interstitial silicon just below the Al/Sc-terminated (111) surface of Al3Sc, 1.1 Si atoms/nm², most stable site 2.15 to 4.3 Å deep by rev-vdW-DF2 (remark: a host atom moved far off its site; metastable, as a structure with a displaced host atom lies over 1 eV lower) → maximum atomic displacement d_max in the host 1.26 Å, deformation energy E_def of the host lattice 2.49 eV
the transition state for diffusion of O into the Ir(111) surface, 1.7 O atoms/nm², between its most stable site on the surface and that up to 2.15 Å deep by rev-vdW-DF2 → maximum atomic displacement d_max in the host 0.42 Å, deformation energy E_def of the host lattice 2.27 eV
saddle point for N migration into the Ni/Si-terminated (111) surface of NiSi, axes b < a < c, the most weakly bound atom of an adsorbed layer of 5.2 N atoms/nm² (4 per cell), with the others left on the surface, between its most stable site on the surface and that up to 2.15 Å deep by rev-vdW-DF2 (remark: the layer reconstructs the surface, and other reconstructions may be lower) → greatest distance moved by a host atom under the combined influence of the cell's N atoms 1.66 Å, total strain energy of the substrate in the simulation cell, arising from all its N atoms 3.36 eV
O at a subsurface interstitial site of Si-terminated NiSi2(111), the most weakly bound atom of an adsorbed layer of 5.9 O atoms/nm² (3 per cell), with the others left on the surface, most stable site 2.58 to 5.16 Å deep by rev-vdW-DF2 (remark: the layer reconstructs the surface, and other reconstructions may be lower) → greatest distance moved by a host atom under the combined influence of the cell's O atoms 0.96 Å, total strain energy of the substrate in the simulation cell, arising from all its O atoms 3.25 eV
B(ads) on the Al (111) facet, 2.0 B atoms/nm², most stable site by rev-vdW-DF2 (remark: a whole plane shifted sideways, so it may depend on the slab's size) → maximum atomic displacement d_max in the host 0.92 Å, deformation energy E_def of the host lattice 0.90 eV
TS geometry for migration of atomic oxygen into Cu(110), 1.8 O atoms/nm², between its most stable site on the surface and that up to 2.15 Å deep by rev-vdW-DF2 → maximum atomic displacement d_max in the host 1.16 Å, deformation energy E_def of the host lattice 1.38 eV
atomic F on the Si-terminated C54-TiSi2(111) surface, axes a < b < c, the most weakly bound atom of an adsorbed layer of 4.4 F atoms/nm² (3 per cell), with the others left on the surface, most stable site by rev-vdW-DF2 (remark: the clean surface is partly reconstructed; metastable, as a structure with another adatom moved lies lower) → greatest distance moved by a host atom under the combined influence of the cell's F atoms 0.31 Å, total strain energy of the substrate in the simulation cell, arising from all its F atoms 0.47 eV
the transition state for diffusion of B into the Al/Ni-terminated NiAl(110) surface, 1.4 B atoms/nm², between its most stable site on the surface and that up to 2.15 Å deep by rev-vdW-DF2 → maximum atomic displacement d_max in the host 0.85 Å, deformation energy E_def of the host lattice 1.61 eV